First-principles data

Formula, System, Method, Remark, Initial-state O 1s core-level binding energy shift relative to the O average in the defect-free film [eV], Initial-state O 1s core-level binding energy shift relative to the same atom in the defect-free structure [eV]
amorphous InGaZnO4 of low density (4.75 g/cm³), "O atom (neighbours Zn at 2.00 Å (which has 4 O), In at 2.03 Å (6 O), In at 2.09 Å (5 O); 3.78 Å from the defect) at an O vacancy (charge 0; the missing O was bonded to 3 In; nearest metals In at 1.9 Å, In at 2.1 Å, In at 2.4 Å, Ga at 3.3 Å and Ga at 3.6 Å)", r2SCAN, not checked against measurements; a learned potential made the glass; with the core hole its sign may differ, -0.81, -1.02